Calculated properties

The V_Te (q = 0) defect in Ag1 In1 Te3 Zn1 [#122] (at the Te-rich extreme) was studied in r²SCAN+rVV10, where its defect formation energy equals 1.91 eV.